First-principles data

rhombohedral InCdScO4 [R3m] / MACE-MPA-0 (machine-learned potential) (remark: without LO-TO splitting) / highest-frequency Γ mode without LO–TO splitting 540 cm^-1
trigonal Mn2SSe [P3m1] / PET-OMat-S (machine-learned potential) (remark: not the ground state; without LO-TO splitting) / highest-frequency Γ mode without LO–TO splitting 266 cm^-1